Relaxed structures from a DFT study of an ordered monolayer of the carboxylic acid C12H24O3 (R-COOH → RCOO* + ½ H2, R = 11-hydroxyundecyl) on bare Ir(111)

They can include metastable forms, forms that only their symmetry keeps from distorting, and reference structures, such as a clean host or a free molecule. Many lattices were held, and may come from another functional. Learned potentials proposed many of the starting structures, and made any amorphous part.

A slab (12 C, 23 H, 12 Ir and 3 O atoms), relaxed in rev-vdW-DF2 with the first 6 atoms held:
50
Lattice="-4.0664 -2.3477 0 0 -4.6954 0 0 0 42" pbc="T T F"
Ir -2.711 -3.13 1
Ir 0 -3.13 1
Ir -1.355 -0.783 1
Ir -1.355 -3.913 3.213
Ir -2.711 -1.565 3.213
Ir 0 -1.565 3.213
Ir -2.719 -4.697 5.448
Ir -1.35 -2.35 5.42
Ir -4.05 -2.352 5.45
Ir -1.354 -0.796 7.573
Ir -2.701 -3.14 7.674
Ir -0.002 -3.138 7.658
O -0.191 -3.174 9.745
O -2.475 -3.168 9.79
C -1.324 -3.2 10.338
C -1.248 -3.281 11.845
H -2.463 -5.055 11.959
H -0.258 -3.697 12.084
H -1.255 -2.246 12.238
C -2.337 -4.111 12.517
H -3.307 -3.588 12.451
H -0.973 -4.898 13.986
C -1.96 -4.394 13.972
H -3.12 -6.201 14.219
H -1.81 -3.437 14.507
C -2.945 -5.251 14.757
H -3.927 -4.743 14.808
H -1.455 -1.353 16.098
C -2.442 -5.551 16.168
H -3.565 -2.677 16.476
H -2.258 -4.599 16.701
C -3.371 -6.421 17.007
H -0.289 -3.577 17.107
H -1.816 -2.512 18.283
C -2.804 -2.024 18.394
H -3.896 -3.857 18.736
H -2.606 -5.767 18.922
C -3.698 -2.904 19.262
H -0.618 -4.766 19.385
H -2.093 -3.643 20.505
C -3.095 -3.194 20.636
H -0.025 -2.74 20.971
H -2.933 -2.244 21.176
C -3.948 -4.125 21.494
H -0.887 -1.341 21.633
H -2.275 -4.725 22.732
C -3.321 -4.398 22.856
H -3.313 -3.472 23.463
O -3.975 -5.469 23.565
H -0.753 -2.786 23.92

A slab (12 C, 23 H, 12 Ir and 3 O atoms), relaxed in rev-vdW-DF2 with the first 6 atoms held:
50
Lattice="-4.0664 -2.3477 0 0 -4.6954 0 0 0 42" pbc="T T F"
Ir -2.711 -3.13 1
Ir 0 -3.13 1
Ir -1.355 -0.783 1
Ir -1.355 -3.913 3.213
Ir -2.711 -1.565 3.213
Ir 0 -1.565 3.213
Ir -2.705 -4.699 5.418
Ir -1.353 -2.359 5.45
Ir -4.056 -2.342 5.45
Ir -1.357 -5.478 7.573
Ir -4.065 -5.471 7.674
Ir -2.717 -3.135 7.66
O -2.787 -3.318 9.747
O -3.923 -5.301 9.788
C -3.317 -4.321 10.338
C -3.206 -4.3 11.843
H -0.295 -4.83 11.938
H -2.215 -3.883 12.078
H -3.252 -5.33 12.228
H -1.194 -1.58 12.431
C -0.212 -1.079 12.504
C -3.917 -3.143 13.963
H -2.929 -2.643 13.986
H -1.006 -3.679 14.184
H -3.778 -4.1 14.501
C -0.846 -4.629 14.729
H -1.831 -5.132 14.76
H -3.457 -6.169 16.105
C -0.377 -4.322 16.151
H -1.518 -2.506 16.403
H -0.206 -0.575 16.694
H -2.322 -3.954 17.015
C -1.338 -3.45 16.951
H -3.918 -4.979 18.291
C -0.838 -3.13 18.359
H -1.979 -1.314 18.596
H -0.66 -4.073 18.91
H -2.773 -2.755 19.235
C -1.792 -2.249 19.158
H -0.304 -1.408 20.486
C -1.288 -1.908 20.559
H -2.423 -4.773 20.777
H -1.113 -2.838 21.128
C -2.253 -5.713 21.332
H -3.235 -6.213 21.414
C -1.767 -5.372 22.727
H -0.795 -4.846 22.684
O -2.768 -4.531 23.346
H -1.617 -1.602 23.315
H -2.394 -4.169 24.169

A slab (12 C, 23 H, 12 Ir and 3 O atoms), relaxed in rev-vdW-DF2 with the first 6 atoms held:
50
Lattice="-4.0664 -2.3477 0 0 -4.6954 0 0 0 42" pbc="T T F"
Ir -2.711 -3.13 1
Ir 0 -3.13 1
Ir -1.355 -0.783 1
Ir -1.355 -3.913 3.213
Ir -2.711 -1.565 3.213
Ir 0 -1.565 3.213
Ir -2.709 -4.7 5.419
Ir -1.359 -2.339 5.449
Ir -4.058 -2.361 5.45
Ir -4.057 -5.476 7.573
Ir -2.696 -3.136 7.662
Ir -1.348 -0.779 7.671
O -2.614 -3.319 9.749
O -1.473 -5.298 9.785
C -2.073 -4.317 10.338
C -2.173 -4.298 11.846
H -3.092 -6.241 11.968
H -3.032 -3.656 12.093
H -1.275 -3.779 12.234
H -1.391 -1.539 12.428
C -2.33 -5.659 12.516
C -2.736 -5.487 13.981
H -3.665 -4.887 14.021
H -3.71 -2.705 14.22
H -1.972 -4.884 14.507
H -2.031 -2.68 14.771
C -2.964 -2.086 14.752
H -0.308 -3.583 16.149
C -3.444 -6.531 16.182
H -0.368 -1.388 16.455
H -2.703 -5.904 16.713
H -2.769 -3.699 17.042
C -3.701 -3.102 16.989
H -1.071 -4.576 18.349
C -0.14 -0.477 18.404
H -1.124 -2.378 18.677
H -3.475 -2.189 18.938
C -0.401 -1.739 19.218
H -3.533 -4.677 19.282
H -1.856 -5.568 20.564
C -0.921 -1.46 20.627
H -1.893 -3.379 20.892
H -0.2 -0.824 21.169
C -1.175 -2.732 21.428
H -0.236 -3.307 21.516
C -1.71 -2.46 22.821
H -2.68 -1.93 22.767
H -1.01 -1.81 23.381
O -1.869 -3.733 23.488
H -2.416 -3.595 24.281

A slab (24 C, 46 H, 28 Ir and 6 O atoms), relaxed in rev-vdW-DF2 with the first 14 atoms held:
104
Lattice="-9.4882 -2.3477 0 0 -4.6954 0 0 0 42" pbc="T T F"
Ir -6.777 -5.478 1
Ir -4.066 -5.478 1
Ir -8.133 -3.13 1
Ir -5.422 -3.13 1
Ir -2.711 -3.13 1
Ir 0 -3.13 1
Ir -1.355 -0.783 1
Ir -8.133 -6.261 3.213
Ir -6.777 -3.913 3.213
Ir -4.066 -3.913 3.213
Ir -1.355 -3.913 3.213
Ir -5.422 -1.565 3.213
Ir -2.711 -1.565 3.213
Ir 0 -1.565 3.213
Ir -8.133 -4.69 5.415
Ir -5.419 -4.687 5.421
Ir 0.001 -4.69 5.42
Ir -4.068 -2.344 5.426
Ir -2.697 -4.693 5.455
Ir -6.775 -2.36 5.461
Ir -1.373 -2.348 5.453
Ir -9.471 -5.482 7.571
Ir -6.777 -5.481 7.597
Ir -4.085 -5.48 7.579
Ir -8.13 -3.146 7.652
Ir -5.422 -3.142 7.679
Ir -2.723 -3.138 7.68
Ir -1.348 -0.791 7.659
O -8.33 -3.122 9.735
O -1.126 -0.702 9.75
O -5.224 -3.094 9.79
O -2.942 -3.085 9.801
C -9.465 -2.965 10.301
C -4.084 -3.037 10.369
H -8.291 -5.479 11.407
C -9.426 -2.597 11.76
C -4.12 -2.902 11.884
H -7.309 -2.171 11.856
H -2.904 -1.119 11.917
H -0.904 -4.481 12.01
C -8.261 -6.355 12.082
H -5.097 -2.46 12.143
H -4.121 -3.924 12.311
H -2.015 -2.585 12.292
H -9.349 -3.523 12.358
C -2.976 -2.071 12.474
H -7.164 -4.087 13.281
C -8.31 -5.911 13.538
H -9.279 -5.413 13.739
H -6.204 -5.485 13.771
C -7.174 -4.978 13.94
H -1.989 -4.667 13.979
C -3.155 -1.79 13.973
H -4.13 -1.291 14.137
H -8.299 -2.105 14.197
H -1.067 -1.413 14.405
H -3.212 -2.746 14.531
C -2.043 -0.914 14.557
H -6.139 -2.715 15.226
C -7.281 -4.548 15.4
H -8.256 -4.048 15.561
H -5.183 -4.124 15.69
C -6.157 -3.625 15.858
H -1.045 -3.435 15.912
H -7.301 -5.447 16.046
C -2.195 -0.567 16.041
H -3.171 -4.768 16.208
H -0.098 -0.15 16.382
C -1.074 -4.346 16.541
H -2.219 -1.494 16.645
H -5.157 -1.384 17.182
C -6.279 -3.226 17.327
H -7.255 -2.73 17.492
H -4.18 -2.796 17.583
C -5.152 -2.309 17.791
H -0.061 -2.105 17.809
H -6.299 -4.138 17.954
C -1.192 -3.939 18.01
H -2.167 -3.444 18.182
H -8.579 -5.844 18.292
C -0.069 -3.002 18.458
H -1.201 -4.839 18.652
H -4.138 -4.766 19.106
C -5.222 -1.942 19.272
H -3.115 -1.477 19.436
H -6.2 -6.169 19.496
H -8.52 -3.082 19.665
C -4.084 -1.01 19.684
H -5.18 -2.866 19.881
C -0.167 -2.567 19.921
H -1.141 -2.072 20.096
H -7.552 -4.477 20.184
C -8.525 -3.968 20.326
H -0.161 -3.457 20.575
C -4.095 -5.374 21.164
O -3.051 -4.411 21.413
H -5.083 -4.96 21.458
C -8.632 -3.501 21.77
H -3.925 -1.601 21.753
H -0.116 -0.661 21.939
H -6.763 -2.911 21.988
O -7.642 -2.503 22.102
H -2.932 -4.321 22.376
H -8.559 -4.365 22.457

A slab (24 C, 46 H, 28 Ir and 6 O atoms), relaxed in rev-vdW-DF2 with the first 14 atoms held:
104
Lattice="-5.4218 -4.6954 0 1.3555 -7.0432 0 0 0 42" pbc="T T F"
Ir -4.066 -10.174 1
Ir -2.711 -7.826 1
Ir 0 -7.826 1
Ir -4.066 -5.478 1
Ir -1.355 -5.478 1
Ir -2.711 -3.13 1
Ir 0 -3.13 1
Ir -4.066 -8.608 3.213
Ir -1.355 -8.608 3.213
Ir -2.711 -6.261 3.213
Ir 0 -6.261 3.213
Ir -4.066 -3.913 3.213
Ir -1.355 -3.913 3.213
Ir 0 -1.565 3.213
Ir -2.706 -9.393 5.42
Ir -1.364 -7.039 5.449
Ir -5.419 -4.704 5.394
Ir -0.001 -4.701 5.428
Ir -1.346 -2.362 5.447
Ir -4.068 -7.064 5.462
Ir -2.698 -4.692 5.459
Ir -4.067 -10.213 7.579
Ir -2.711 -7.817 7.646
Ir 0.039 -7.809 7.595
Ir -4.092 -5.475 7.605
Ir -2.73 -3.114 7.639
Ir -1.349 -5.477 7.667
Ir 0.002 -3.137 7.706
O -2.641 -7.973 9.727
O -2.869 -2.913 9.711
O -1.26 -5.376 9.768
O -0.09 -3.419 9.84
C -2.15 -9.007 10.285
C -0.697 -4.406 10.381
H -3.929 -10.7 11.47
H -3.653 -4.299 11.526
C -2.389 -9.199 11.753
C -0.764 -4.442 11.907
C -2.961 -10.598 11.996
H -3.06 -8.403 12.11
H -0.652 -6.588 12.125
H -2.288 -5.963 12.089
H -1.408 -3.597 12.21
H -1.429 -9.084 12.287
H 0.239 -4.193 12.293
C -1.283 -5.76 12.497
H -4.343 -5.994 13.232
H -0.57 -0.683 13.286
C -3.117 -10.895 13.475
C -4.993 -5.259 13.744
H -3.785 -10.15 13.948
C -1.323 -5.795 14.036
H -3.494 -3.72 13.975
H -1.237 -7.95 14.162
H -2.871 -7.299 14.198
H -0.313 -5.607 14.443
H -1.951 -4.968 14.415
C -1.848 -7.13 14.582
H 0.432 -3.028 15.067
H -1.201 -2.366 15.136
C -5.061 -5.566 15.232
C -0.185 -2.254 15.563
H 1.097 -7.146 15.734
H -4.051 -5.456 15.671
H -1.811 -9.447 16.051
H -3.433 -8.776 16.134
C -1.866 -7.285 16.108
C -2.41 -8.654 16.537
H -0.844 -7.152 16.51
H -2.472 -6.483 16.567
H -0.208 -4.666 16.975
H -1.821 -3.963 17.054
C -0.226 -2.505 17.067
H -4.626 -7.098 17.478
C -0.797 -3.863 17.461
H -0.819 -1.705 17.549
H -3.786 -4.029 17.847
H -4.038 -10.369 17.958
C -2.439 -8.915 18.046
C -3.015 -10.296 18.374
H -1.419 -8.831 18.464
H -3.029 -8.135 18.562
H -0.845 -6.249 18.89
H -2.446 -5.523 18.997
C -0.819 -4.083 18.974
C -1.411 -5.433 19.375
H 0.21 -3.995 19.367
H -1.383 -3.264 19.458
H -4.531 -5.747 19.574
H 0.684 -7.287 19.682
C -3.066 -10.634 19.866
C -5.077 -4.953 20.112
H -3.402 -3.566 20.288
H -3.63 -9.849 20.404
C -1.419 -5.658 20.885
O -1.974 -6.927 21.255
H -0.395 -5.546 21.289
H -1.233 -7.568 21.359
H -2.034 -4.878 21.372
C -5.205 -5.335 21.579
O -0.948 -1.505 21.701
H -4.307 -5.871 21.93
H -3.994 -11.479 22.206
H -0.935 -1.925 22.58

A slab (24 C, 46 H, 28 Ir and 6 O atoms), relaxed in rev-vdW-DF2 with the first 14 atoms held:
104
Lattice="-9.4882 -2.3477 0 0 -4.6954 0 0 0 42" pbc="T T F"
Ir -6.777 -5.478 1
Ir -4.066 -5.478 1
Ir -8.133 -3.13 1
Ir -5.422 -3.13 1
Ir -2.711 -3.13 1
Ir 0 -3.13 1
Ir -1.355 -0.783 1
Ir -8.133 -6.261 3.213
Ir -6.777 -3.913 3.213
Ir -4.066 -3.913 3.213
Ir -1.355 -3.913 3.213
Ir -5.422 -1.565 3.213
Ir -2.711 -1.565 3.213
Ir 0 -1.565 3.213
Ir -8.15 -4.708 5.423
Ir -5.419 -4.687 5.416
Ir -2.699 -4.69 5.45
Ir -6.764 -2.355 5.422
Ir -4.06 -2.345 5.423
Ir -0.003 -0.007 5.427
Ir -1.359 -2.348 5.493
Ir -6.779 -5.482 7.595
Ir -4.093 -5.477 7.575
Ir -8.097 -3.144 7.575
Ir -9.464 -5.481 7.659
Ir -5.44 -3.136 7.674
Ir -2.751 -3.12 7.668
Ir -1.352 -0.769 7.662
O -9.401 -5.764 9.746
O -1.125 -0.66 9.748
O -5.261 -3.131 9.788
O -2.979 -3.109 9.774
C -0.348 -4.49 10.285
C -4.115 -3.119 10.356
H -8.724 -3.426 11.468
H -7.613 -5.856 11.612
C -9.304 -2.5 11.65
C -4.128 -3.16 11.871
H -1.985 -3.112 12.12
H -4.271 -4.224 12.152
H -5.036 -2.633 12.213
C -8.413 -6.152 12.314
H -2.756 -1.538 12.259
H -0.658 -0.453 12.297
H -8.996 -5.24 12.525
C -2.871 -2.603 12.536
H -7.186 -2.879 13.379
C -7.806 -1.993 13.609
H -6.139 -5.306 13.724
C -2.906 -2.755 14.057
H -3.061 -3.823 14.315
H -8.615 -2.357 14.275
C -6.971 -5.659 14.367
H -0.763 -2.812 14.353
H -3.781 -2.213 14.467
H -1.464 -1.192 14.462
H -7.593 -4.768 14.573
C -1.635 -2.252 14.741
H -5.771 -2.377 15.486
C -6.415 -6.195 15.684
H -4.775 -4.792 15.891
C -1.666 -2.362 16.266
H -7.254 -1.877 16.303
C -5.633 -5.158 16.49
H -9.017 -4.83 16.585
H -1.846 -3.416 16.56
H -0.17 -0.833 16.56
H -6.277 -4.276 16.668
H -2.525 -1.784 16.657
C -0.381 -1.86 16.923
H -4.472 -1.865 17.664
C -5.14 -5.696 17.832
H -3.53 -4.275 18.176
H -6.008 -6.093 18.396
C -0.419 -1.844 18.451
H -8.449 -2.613 18.641
C -4.436 -4.649 18.693
H -7.764 -4.242 18.737
H -5.104 -3.775 18.803
H -0.594 -2.87 18.833
H -1.284 -1.239 18.788
C -8.626 -3.625 19.061
H -3.312 -1.265 20.015
C -4.075 -5.164 20.087
H -4.971 -5.64 20.53
C -8.631 -3.534 20.588
H -2.634 -3.643 20.713
H -7.256 -1.865 20.706
H -6.478 -3.456 20.763
H -0.023 -0.6 20.92
H -8.752 -4.546 21.02
C -3.61 -4.054 21.032
H -4.329 -3.219 20.972
C -7.353 -2.886 21.124
C -3.556 -4.498 22.484
C -7.293 -2.787 22.646
H -4.414 -5.152 22.71
H -2.627 -5.05 22.71
H -8.203 -2.285 23.02
H -7.263 -3.8 23.093
H -5.367 -2.545 23.135
O -6.187 -1.996 23.098
O -3.633 -3.3 23.31
H -3.54 -3.564 24.244

A slab (12 C, 23 H, 16 Ir and 3 O atoms), relaxed in rev-vdW-DF2 with the first 8 atoms held:
54
Lattice="-5.4218 0 0 0 -4.6954 0 0 0 42" pbc="T T F"
Ir -2.711 -3.13 1
Ir 0 -3.13 1
Ir -4.066 -0.783 1
Ir -1.355 -0.783 1
Ir -4.066 -3.913 3.213
Ir -1.355 -3.913 3.213
Ir -2.711 -1.565 3.213
Ir 0 -1.565 3.213
Ir -5.42 -4.692 5.432
Ir -1.344 -2.354 5.428
Ir -2.72 -0.003 5.42
Ir -4.074 -2.337 5.456
Ir -2.684 -3.124 7.589
Ir -1.379 -0.79 7.585
Ir -0.003 -3.133 7.665
Ir -4.061 -0.769 7.659
O -5.392 -3.358 9.767
O -4.171 -0.595 9.759
C -4.851 -4.37 10.333
H -0.81 -1.661 11.331
H -1.824 -0.247 11.634
C -5.11 -4.562 11.804
C -0.92 -0.778 11.986
H -4.226 -0.349 12.249
H -5.264 -3.587 12.291
H -2.157 -3.052 12.994
H -3.199 -1.683 13.369
C -1.082 -1.223 13.439
C -2.255 -2.178 13.666
H -0.148 -1.721 13.766
H -1.191 -0.34 14.098
H -3.487 -4.456 14.698
H -4.491 -3.064 15.106
C -2.368 -2.648 15.116
C -3.55 -3.582 15.375
H -1.429 -3.16 15.404
H -2.441 -1.769 15.784
H -4.79 -1.151 16.392
H -0.341 -4.443 16.831
C -3.635 -4.065 16.824
H -2.7 -4.596 17.086
C -4.83 -0.286 17.083
H -3.678 -3.196 17.506
H -0.708 -2.531 18.04
H -1.643 -1.106 18.536
C -4.92 -0.794 18.523
C -0.724 -1.681 18.746
H -4.001 -1.355 18.779
H -4.954 -4.626 19.212
O -1.955 -3.108 20.223
C -0.811 -2.228 20.156
H -5.304 -2.777 20.41
H -0.923 -1.396 20.88
H -2.001 -3.491 21.117

A slab (12 C, 23 H, 16 Ir and 3 O atoms), relaxed in rev-vdW-DF2 with the first 8 atoms held:
54
Lattice="2.7109 4.6954 0 -2.7109 4.6954 0 0 0 42" pbc="T T F"
Ir 0 1.565 1
Ir -1.355 3.913 1
Ir 1.355 3.913 1
Ir 0 6.261 1
Ir 0 3.13 3.213
Ir -1.355 5.478 3.213
Ir 1.356 5.478 3.213
Ir 0 7.826 3.213
Ir 0.002 0.006 5.425
Ir -1.355 2.346 5.434
Ir 0 4.702 5.427
Ir -1.353 7.031 5.45
Ir -1.355 3.922 7.596
Ir 1.356 3.893 7.588
Ir -0.008 1.559 7.665
Ir 0.008 6.253 7.676
O -0.206 1.477 9.757
O 0.222 6.17 9.782
C 1.371 6.042 10.331
H -2.085 4.727 11.597
H 0.753 4.698 11.813
C 1.38 5.61 11.782
C 0.059 0.617 12.343
H 0.835 6.363 12.381
H 0.624 1.559 12.473
H -0.747 3.671 13.419
H -0.576 8.297 13.496
C -0.003 9.232 13.659
C -1.332 4.184 14.209
H -0.776 5.115 14.439
H 2.14 5.109 14.418
H 0.606 2.467 15.193
H 0.785 7.056 15.208
C -1.379 3.294 15.45
C 0.005 2.94 15.995
H -1.972 3.792 16.242
H 0.542 3.872 16.263
H -0.56 1.072 16.926
H -0.75 5.927 16.955
C -0.04 2.01 17.207
C -1.367 6.37 17.762
H -0.659 2.469 18.001
H -0.854 7.304 18.062
H 0.59 4.607 18.605
H -1.945 4.493 18.682
C -1.393 5.414 18.956
C 0.01 5.046 19.438
H 0.54 5.968 19.748
H -1.953 5.885 19.785
H -0.568 3.152 20.318
C 0.003 4.055 20.594
O 1.317 3.576 20.932
H 1.86 4.34 21.204
H -0.49 4.5 21.481

A slab (12 C, 23 H, 16 Ir and 3 O atoms), relaxed in rev-vdW-DF2 with the first 8 atoms held:
54
Lattice="-5.4218 0 0 0 -4.6954 0 0 0 42" pbc="T T F"
Ir -2.711 -3.13 1
Ir 0 -3.13 1
Ir -4.066 -0.783 1
Ir -1.355 -0.783 1
Ir -4.066 -3.913 3.213
Ir -1.355 -3.913 3.213
Ir -2.711 -1.565 3.213
Ir 0 -1.565 3.213
Ir -2.71 -4.685 5.423
Ir -0.002 -4.683 5.424
Ir -4.066 -2.342 5.427
Ir -1.355 -2.356 5.462
Ir -4.068 -0.78 7.575
Ir -1.356 -0.781 7.593
Ir -5.42 -3.142 7.676
Ir -2.716 -3.145 7.662
O -2.916 -3.067 9.757
O -5.199 -3.036 9.786
C -4.048 -2.923 10.332
H -2.28 -1.279 11.512
C -4.02 -2.526 11.794
H -4.806 -1.759 11.921
H -1.927 -2.83 12.266
C -2.659 -2.002 12.258
H -4.348 -3.393 12.4
H -0.906 -0.203 13.314
C -2.722 -1.329 13.629
H -3.426 -0.475 13.585
C -1.357 -0.833 14.107
H -0.677 -1.698 14.235
H -3.144 -2.027 14.379
H -4.978 -3.67 15.096
H -2.075 -3.85 15.268
C -1.416 -0.033 15.408
C -0.045 -4.261 15.897
H -4.816 -0.446 16.062
H -1.897 -0.647 16.195
H -3.663 -2.373 16.833
H -0.751 -2.541 17.003
C -0.102 -3.422 17.173
C -4.148 -2.953 17.644
H -3.497 -3.832 17.813
H -0.587 -4.003 17.981
H -2.326 -1.062 18.521
H -4.844 -1.22 18.746
C -4.191 -2.098 18.912
C -2.8 -1.63 19.344
H -2.145 -2.499 19.539
H -4.671 -2.672 19.727
H -3.493 -4.567 20.396
C -2.832 -0.741 20.573
O -1.482 -0.304 20.844
H -3.239 -1.299 21.441
H -1.508 -4.325 21.547
